DFT results

[DFT-r2SCAN] Y₅SiSe₅ in P1̄, neutral vacancy on the yttrium sublattice (site 2 of 3), cell size N_atoms = 33: average displacement of first-nearest-neighbor atoms away from the defect site = 0.070 Å, maximum change in position of a host atom = 0.105 Å
[r²SCAN+D3(BJ)] Zr₂Sn₃Se₁₀ in C2/m, neutral vacancy on the tin sublattice (site 2 of 2), pure-element reservoirs, 30-atom supercell (remark: doubtful: the cell, or its vacuum, may be too small for this result): E_f = 3.2 eV
[DFT-PBEsol] Sr₂MgAu in P4/mmm: formation energy = -0.4 eV per atom
[vdW-DF-C09] Fe₃Al₄ in C2/m, tin-on-aluminum substitution (10-fold site), 8.33% Sn doping: D(E) averaged from about 0.4 eV below to about 0.4 eV above EF = 0.657 states/eV per atom, DOS spin polarization near EF = -37.24 %, total spin magnetic moment of the cell = 14.17 μB, largest on-site spin moment = 1.907 μB
[rMGGAC] 2H-SnS₂ in P3̄m1, bismuth-on-tin substitution, 1-in-9 replacement (remark: doubtful): total spin magnetic moment of the cell = 0.926 μB
[r²SCAN+rVV10] Nb2Ni7 in C2/m, (001) surface, 17.6 Å film: D(E) averaged from about 0.2 eV below to about 0.2 eV above EF = 0.824 states/eV per atom
[DFT-PBEsol] Y₂CoNi₃As₄ in C222, tin-on-arsenic substitution (site 3 of 3), 1-in-12 replacement (remark: doubtful: it relaxed to a cell whose proportions differ from the given one's by over 8%): D(E) averaged from about 0.4 eV below to about 0.4 eV above EF = 0.549 states/eV per atom, DOS spin polarization near EF = -11.47 %, total spin magnetic moment of the cell = 1.547 μB, largest on-site spin moment = 0.560 μB
[DFT-PBEsol] IrAl3 in P63/mmc, Li substituting for Ir, 12.5% Li: D(E) averaged from about 0.4 eV below to about 0.4 eV above EF = 0.272 states/eV per atom